Computed values

Crystal; Space group; Functional; N(E) within ~0.2 eV of E_F [states/eV per atom]
Ti-Cu compound TiCu2; Cmcm; r²SCAN; 0.516